formula; space group; theory; remark; energy per atom referenced to the P-4m2 structure [meV atom⁻¹]
tetragonal ordered Hf0.5Ti0.5O2; I41/a, no. 88; RPBE; doubtful: it includes the strain energy of another functional's geometry; -114.2